Computed values

Task: estimate the r²SCAN result for Ni2Cu3Al3 [P-62m].
Answer: heat of formation -0.35 eV per atom

Q: What does r2SCAN+rVV10 give for BaHgSn2Cl8 [P-1]?
A: The heat of formation is -1.52 eV per atom.

Task: estimate the r²SCAN result for Ti3Rh2Ga3 [P-62m].
Answer: heat of formation -0.67 eV per atom

Task: estimate the r²SCAN result for Y2Ag2Ga3 [Cmcm].
Answer: heat of formation -0.53 eV per atom

Q: What does r2SCAN+rVV10 give for Ba2MnSnTe5 [Cmc21]?
A: The heat of formation is -1.10 eV per atom.

Task: estimate the r2SCAN+rVV10 result for Y5AsTe5 [C2/m].
Answer: heat of formation -1.70 eV per atom

Task: estimate the r²SCAN result for HfFe3B2 [P6/mmm].
Answer: heat of formation -0.32 eV per atom

Task: estimate the r²SCAN result for Ta5Nb2Ni6 [R-3m].
Answer: heat of formation -0.26 eV per atom